DFT results

Calculations on CsCl-type lithium auride with r²SCAN yield a volume per atom of 14.8 Å³ per atom.
With r2SCAN+rVV10, we obtain for YThSb2Te2 in P4mm, No. 99 a planar-surface αs of 53 %, a −Re(ε)/Im(ε) at a wavelength of 633 nm of 0.00 and a reflectivity at 633 nm of 35 %.
Calculations on TiMo2C in I4/mmm (wavelength: 450, thickness: 10) with GGA-PBE yield a chroma C* of 3, a planar-surface αs of 45 %, a visible light transmission (VLT) at 10 nm film thickness of 20 %, a width of the energy window where the principal components of Re ε differ in sign of 0.00 eV and a reflectivity difference ΔR between polarisations at λ = 450 nm of 0 points.
With r²SCAN, we obtain for the lead phosphide PbP in I4mm, No. 107 a volume per atom of 25.0 Å³ per atom.
With HSE06, we obtain for the barium platinum thorium oxide Ba2PtThO6 in Fm-3m, No. 225 an E_form of -2.54 eV per atom.
Calculations on MgBeBr4 in Cmcm with rev-vdW-DF2 yield a volume per atom of 25.0 Å³ per atom.
Calculations on Re3Se4Cl in P-1, No. 2 with r2SCAN+rVV10 yield a hole effective mass in the heaviest direction of 1.92 m_e, a separation ΔE between the top valence band and the next lower band at the hole band edge of 0.14 eV, a minimum energy separation to the next conduction band for states near the CBM of 0.35 eV, a minimum splitting between the top two valence bands near the VBM of 0.03 eV, a lightest in-plane electron effective mass of 1.18 m_e and a conduction-band effective mass ratio in the layer plane (heaviest to lightest direction) of 1.4.
With r2SCAN+rVV10, we obtain for beta-gallium oxyhydroxide in Pmn21, No. 31 a potential well depth ΔE of the polar state of 12.9 meV atom⁻¹ and a ferroelectric switching barrier of 12.9 meV atom⁻¹.